{"compound": "Dy6Ni2Ga", "space_group": "Immm, orthorhombic", "method": "r²SCAN", "R(450 nm) [%]": 51, "R(550 nm) [%]": 54, "R(633 nm) [%]": 57, "R(650 nm) [%]": 58}
{"compound": "CaZnGe2N4", "space_group": "I-4, tetragonal", "method": "r²SCAN", "per-atom electron population of the occupied N(2p) states": 4.5, "nitrogen 2p band centre (filled states only, valence band top at zero) [eV]": -2.38}
{"compound": "ScZr2Ru2", "space_group": "Cmcm, orthorhombic", "method": "r²SCAN", "unscreened Drude plasma energy [eV]": 3.83, "smallest principal Drude plasma energy ħω_p [eV]": 2.72, "lowest bulk plasmon energy [eV]": 13.34, "solar absorptivity of the opaque material [%]": 44, "luminous transmittance T_lum for a 10 nm thin film [%]": 21, "width of the hyperbolic region [eV]": 0.00}
{"compound": "MnRh5In4", "space_group": "P4/mmm, tetragonal", "method": "r²SCAN", "shear modulus μ [GPa]": 73.1, "elastic modulus [GPa]": 192, "Poisson ratio (ν)": 0.31, "density [g/cm³]": 10.7, "bulk modulus under hydrostatic loading [GPa]": 173, "Ranganathan–Ostoja-Starzewski anisotropy index": 0.48}
{"compound": "C6H12F6N2OSi", "space_group": "P21, monoclinic", "method": "r2SCAN+rVV10", "computed direct gap Eg^dir [eV]": 5.02}
{"compound": "Pd4S", "space_group": "P-421c, tetragonal", "method": "r²SCAN", "average Bader volume of Pd [Å³]": 15.4, "average Bader volume of S [Å³]": 12.7}
{"compound": "La2Pd5Zn5", "space_group": "Pmmm, orthorhombic", "method": "r²SCAN", "volume-specific absorption cross-section σ_abs/V of a small sphere in H₂O (400–700 nm) [μm²/μm³]": 24, "volume-specific absorption cross-section σ_abs/V of a small sphere in H₂O (700–1350 nm) [μm²/μm³]": 5.0}
{"compound": "HoCoGa", "space_group": "Pnma, orthorhombic", "method": "r²SCAN", "per-atom electron population of the occupied Ga(4p) states": 2.5, "barycentre of the filled part of the Ga 4p band referenced to the Fermi energy [eV]": -2.43}
{"compound": "MgNi2Al9", "space_group": "I41/amd", "method": "r²SCAN", "lightness in the CIE L*a*b* color space": 88, "CIE 1976 a* coordinate": -1, "b*": 3, "CIELAB chroma C*": 3}
{"compound": "green phase BaY2CuO5", "method": "r2SCAN+U", "per-atom electron population of the occupied O(2p) states": 5.1, "oxygen 2p band centre (filled states only, valence band top at zero) [eV]": -1.90}
{"compound": "Hf3Mo2Zn", "space_group": "Cmmm, orthorhombic", "method": "r²SCAN", "R(450 nm) [%]": 47, "R(550 nm) [%]": 46, "R(633 nm) [%]": 51, "R(650 nm) [%]": 52}
{"compound": "BaAu4Zn6", "space_group": "P-6m2, hexagonal", "method": "r²SCAN", "orbital-resolved DOS at EF for Ba 5d (eV⁻¹ per Ba atom)": 0.90, "orbital-resolved DOS at EF for Au 5d (eV⁻¹ per Au atom)": 0.080, "orbital-resolved DOS at EF for Zn 3d (eV⁻¹ per Zn atom)": 0.007}